Calculated properties

formula & symmetry & case & theory & remark & defect formation energy [eV] \\
\hline
2H-gallium(II) sulfide & - & Vac$_{\mathrm{Ga}}$[0] defect, Ga-rich limit, 32-atom supercell & PBEsol+D3(BJ) & doubtful: it includes the strain energy of another functional's geometry & 3.67 \\
HfSn3O8 & C222 & neutral Sn vacancy (site 2 of 2), 36-atom cell, from the pure elements & PET-OMat-S+D3(BJ) (machine-learned potential) & - & 11.83 \\
LiAgTa2Te6 & C2/m & neutral Te vacancy (next to 2 Ag, 3 Ta and 7 Te), 30-atom cell, from the pure elements & PBE & doubtful: it includes the strain energy of another functional's geometry & 1.11 \\
Sr$_{2}$CaTa$_{3}$O$_{9}$ & No. 123 & Ca$_{\mathrm{Sr}}$[0] defect, 30-atom supercell, elemental reference states & PBEsol & - & 0.51 \\
NaPt$_{3}$B & No. 191 & Vac$_{\mathrm{B}}$[0] defect, 30-atom supercell, elemental reference states & LDA & doubtful: it includes the strain energy of another functional's geometry & 2.33 \\
YAg$_{4}$In & No. 216 & Ag$_{\mathrm{Y}}$[0] defect, 24-atom supercell, elemental reference states & MACE-MPA-0 (machine-learned potential) & - & 1.91 \\
SnMoS4 & P-6m2 & neutral S vacancy (next to 3 Mo), 24-atom cell, from the pure elements & rev-vdW-DF2 & - & 3.70 \\
zinc germanate (Zn$_{2}$GeO$_{4}$) & No. 122 & Vac$_{\mathrm{Ge}}$[0] defect, 28-atom supercell, elemental reference states & PBE & doubtful: it includes the strain energy of another functional's geometry & 10.40 \\
AuCu3-type YSn$_{3}$ & - & Y$_{\mathrm{Sn}}$[0] defect, Y-rich limit, 32-atom supercell & PBEsol & doubtful & -1.33 \\
TiMoS$_{2}$Se$_{2}$ & No. 156 & Vac$_{\mathrm{Mo}}$[0] defect (next to 3 S and 3 Se), 36-atom supercell, elemental reference states & LDA & doubtful: it includes the strain energy of another functional's geometry & 5.77 \\
Sb$_{2}$AsS$_{2}$ & No. 12 & As$_{\mathrm{i}}$[0] defect, 30-atom supercell, elemental reference states & r2SCAN & - & 2.44 \\
TiCrC2 & R-3m & neutral N interstitial, 28-atom cell, from the pure elements & rSCAN & doubtful: it includes the strain energy of another functional's geometry & 4.02 \\